Simulation summary

With RPBE, we obtain for In diffusion along the Σ7 (21-30)[0001] symmetric tilt grain boundary in hcp Ru (remark: the same calculation in r2SCAN missed its lab check) a segregation energy from the Ru lattice interior, most stable bulk site as reference (negative = stable segregation) of -1.74 eV. Calculations on Zr diffusion along the coincidence interface of Ru(0001) with Ti-terminated TiN(111) (matched at 16:13 surface cells, rotated by 13.9°, TiN strained by 0.3% and 0.3%) with DFT (PBEsol) (remark: the same calculation in r2SCAN missed its lab check; an idealized interface) yield a segregation energy from the Ru lattice interior, most stable bulk site as reference (negative = stable segregation) of -0.32 eV.